β-Si3N4(0001) (NH2: 6.0 nm⁻², NH: 6.0 nm⁻²), etch step (*N)2(*NH)Ge(NH2) + HCl(g) → (*N)2(*NH)GeCl + NH3(g) (HCl replacing NH2; Ge in place of the reacting Si atom), simulation box with 1.50 nm² in-plane area by r²SCAN+rVV10 (remark: this method missed its lab check on barriers; a higher saddle may lie on the way; the saddle covers only a later part of the step) -> saddle-point energy relative to the separated-reactant asymptote 0.17 eV
amorphous Y2Si2O7, reaction Si-O + NH3 → Si-NH2 + H-O of one molecule with one Si-O bond, at one 1.61 Å bond picked for a low transition state, with the attacked Si bonded to 4 O, and the leaving O to 1 Si and 2 Y at angles of 88° and 141° to the bond by r²SCAN+rVV10 (remark: barely checked against measurements; a learned potential made the glass; other bonds change too; probably about 0.2 eV too low, to judge by coupled cluster on molecules; the search is unsure in glasses with a metal; the highest of 2 saddles; the attacked bond doesn't fully break) -> barrier height ΔE‡ relative to the infinitely separated molecule and glass 0.35 eV
clean rutile SnO2(110), reaction Hf(NMe2)4 → Hf(NMe2)3* + NMe2* (dissociative adsorption), slab model with a 1.29 nm² lateral cell by HSE06-D3(BJ)//r²SCAN+rVV10 (remark: r2SCAN+rVV10 missed its lab check on barriers; a higher saddle may lie on the way; charge probably enters the slab's conduction band, so it's sensitive to the k-mesh and method; its electronic state is in doubt; sensitive to the slab's thickness; the saddle covers only a later part of the step) -> ΔETS with reactants at infinite separation as reference -3.36 eV
vitreous MgSiO3, reaction Si-O + H2 → Si-H + H-O of one molecule with one Si-O bond, one typical bond, r(Si–O) = 1.63 Å, CN(attacked Si) = 4 O, CN(leaving O) = 1 Si + 2 Mg, θ at O = 117°, 125° relative to the bond by r²SCAN+rVV10 (remark: barely checked against measurements; a learned potential made the glass; other bonds change too; probably about 0.2 eV too low, to judge by coupled cluster on molecules; the search is unsure in glasses with a metal; the highest of 3 saddles; a higher saddle may lie on the way) -> barrier height ΔE‡ relative to the infinitely separated molecule and glass 2.47 eV
amorphous silicon oxycarbide with 9% C and no H (modelled as Si42C10O64), reaction Si-C + CH3OH → Si-OCH3 + H-C of one molecule with one Si-C bond, at one 2.05 Å bond picked for a low transition state, with the attacked Si bonded to 2 O and 2 C, and the leaving C to 4 Si at angles of 100°, 101° and 113° to the bond by r²SCAN on r²SCAN+rVV10 geometries (remark: barely checked against measurements; the glass is a bond-switching model; probably about 0.2 eV too low, to judge by coupled cluster on molecules) -> barrier height ΔE‡ relative to the infinitely separated molecule and glass 0.60 eV, activation barrier ΔE‡ referenced to the molecule's most stable precursor state at the bond 0.81 eV
vitreous Zr2Al2O7, reaction Zr-O + H2 → Zr-H + H-O of one molecule with one Zr-O bond, one representative scissile bond (2.21 Å), attacked Zr centre bound to 7 O, leaving-group O bound to 2 Al and 1 Zr at 97° and 139° to the scissile bond by PBE0-D3(BJ) on r²SCAN+rVV10 geometries (remark: barely checked against measurements; a learned potential made the glass; probably about 0.2 eV too low, to judge by coupled cluster on molecules; the search is unsure in glasses with a metal; the attacked bond doesn't fully break; a higher saddle may lie on the way) -> barrier height ΔE‡ relative to the infinitely separated molecule and glass 2.23 eV
α-cristobalite SiO2(101) with 4.9 F atoms per nm², etch step (*O)SiF3 + Cl(g) → *O• + SiClF3(g) (Cl• breaking the last Si-O back bond, from the Si side; once the site has reacted with 2 HF), periodic surface cell, 1.63 nm² in area by RPBE//r²SCAN+rVV10 (remark: r2SCAN+rVV10 missed its lab check on barriers; semilocal DFT tends to lower or remove radicals' barriers; without the halogen atom's spin-orbit coupling) -> saddle-point energy relative to the separated reactants 1.13 eV
vitreous Ta2O5, reaction Ta-O + HBr → Ta-Br + H-O of one molecule with one Ta-O bond, attack at Ta 5-fold coordinated by O, leaving O 2-fold coordinated by Ta with a 147° bond angle, one 1.9 Å bond chosen for low TS and product energies by r²SCAN on r²SCAN+rVV10 geometries (remark: barely checked against measurements; a learned potential made the glass; probably about 0.2 eV too low, to judge by coupled cluster on molecules; the search is unsure in glasses with a metal; the attacked bond doesn't fully break) -> barrier height ΔE‡ relative to the infinitely separated molecule and glass 1.04 eV, activation barrier ΔE‡ referenced to the molecule's most stable precursor state at the bond 0.23 eV
vitreous SrTiO3, reaction Sr-O + NH3 → Sr-NH2 + H-O of one molecule with one Sr-O bond, one Sr–O bond (2.54 Å, chosen for a low saddle-point energy), Sr under attack 6-fold coordinated by O, leaving O shared by 1 Ti and 3 Sr at 98°, 109° and 133° to the bond by rev-vdW-DF2 on r²SCAN+rVV10 geometries (remark: barely checked against measurements; a learned potential made the glass; other bonds change too; probably about 0.2 eV too low, to judge by coupled cluster on molecules; the search is unsure in glasses with a metal; the attacked bond doesn't fully break) -> barrier height ΔE‡ relative to the infinitely separated molecule and glass 0.35 eV, activation barrier ΔE‡ referenced to the molecule's most stable precursor state at the bond 0.54 eV
methylated silica glass (SiCOH) with equal numbers of methyl groups and Si atoms (simulation cell Si22C22O33H66), reaction Si-CH3 + H2S → Si-SH + CH4 of one molecule with one Si-CH3 bond, lowest among the bonds of this kind examined by r²SCAN on r²SCAN+rVV10 geometries (remark: barely checked against measurements; the glass is a bond-switching model; probably about 0.2 eV too low, to judge by coupled cluster on molecules) -> barrier height ΔE‡ relative to the infinitely separated molecule and glass 2.12 eV
x = 1.5 composition of a-SiOₓ modeled by Si44O66, reaction Si-O + H2 → Si-H + H-O of one molecule with one Si-O bond, for a representative 1.62 Å Si–O bond, attacked Si coordinated by 3 O and 1 Si, leaving O by 2 Si, Si–O–Si angle 148° by rev-vdW-DF2 on r²SCAN+rVV10 geometries (remark: barely checked against measurements; the glass is a bond-switching model; probably about 0.2 eV too low, to judge by coupled cluster on molecules) -> barrier height ΔE‡ relative to the infinitely separated molecule and glass 2.61 eV, activation barrier ΔE‡ referenced to the molecule's most stable precursor state at the bond 2.61 eV
hydrogenated amorphous silicon carbide (SiC:H) with 42% H (modelled as Si40C44H60), reaction Si-H + HBr → Si-Br + H2 of one molecule with one Si-H bond, at one 1.48 Å bond picked as typical, with the attacked Si bonded to 1 H, 1 C and 2 Si, and the leaving H to 1 Si by rev-vdW-DF2 on r²SCAN+rVV10 geometries (remark: barely checked against measurements; the glass is a bond-switching model; probably about 0.2 eV too low, to judge by coupled cluster on molecules; the highest of 2 saddles; includes a lasting rearrangement of the glass; a higher saddle may lie on the way) -> barrier height ΔE‡ relative to the infinitely separated molecule and glass 1.60 eV
(111) surface of germanium with one H atop every top-layer Ge atom, etch step (*Ge)SiBr3 + Br(g) → *Ge• + SiBr4(g) (Br• breaking the last Si-Ge back bond, from the Si side), periodic surface cell, 1.25 nm² in area by rev-vdW-DF2//r²SCAN+rVV10 (remark: r2SCAN+rVV10 missed its lab check on barriers; a barrierless path may exist; its electronic state is in doubt; semilocal DFT tends to lower or remove radicals' barriers; without the halogen atom's spin-orbit coupling) -> saddle-point energy relative to the separated reactants -0.39 eV
amorphous H12Si108 (a-Si:H, 10 at.% H), reaction Si-H + NH3 → Si-NH2 + H2 of one molecule with one Si-H bond, one 1.51 Å Si–H bond chosen for a low-energy product, attacked Si bonded to 1 H and 3 Si, leaving H bonded to 1 Si by r²SCAN+rVV10 (remark: barely checked against measurements; a learned potential made the glass; some cells of the glass have a lower form; probably about 0.2 eV too low, to judge by coupled cluster on molecules; the highest of 2 saddles) -> barrier height ΔE‡ relative to the infinitely separated molecule and glass 0.77 eV
vitreous GeSe2, reaction Ge-Se + H2O → Ge-OH + H-Se of one molecule with one Ge-Se bond, lowest among the bonds of this kind examined by r²SCAN+rVV10 (remark: barely checked against measurements; a learned potential made the glass; probably about 0.2 eV too low, to judge by coupled cluster on molecules) -> barrier height ΔE‡ relative to the infinitely separated molecule and glass 0.22 eV
vitreous LaAlO3, reaction La-O + H2 → La-H + H-O of one molecule with one La-O bond, one 2.4 Å bond, chosen for its low-lying saddle point, between the attacked La (bonded to 7 O) and the leaving O (bonded to 1 Al and 2 La, at 102° and 125° to the bond) by r²SCAN on r²SCAN+rVV10 geometries (remark: barely checked against measurements; a learned potential made the glass; probably about 0.2 eV too low, to judge by coupled cluster on molecules; the search is unsure in glasses with a metal) -> barrier height ΔE‡ relative to the infinitely separated molecule and glass 0.51 eV, activation barrier ΔE‡ referenced to the molecule's most stable precursor state at the bond 0.11 eV